compound & symmetry & case & theory & result \\
\hline
Sc$_{2}$SeTe$_{2}$ & - & two-dimensional (2D) nanosheet & HSE06 hybrid DFT & conduction band minimum below the vacuum level 4.67 eV \\
orthorhombic Ag$_{3}$Hg$_{2}$Zr$_{3}$ & No. 25 & - & GGA-PBE & V/N 20.4 Å³ per atom \\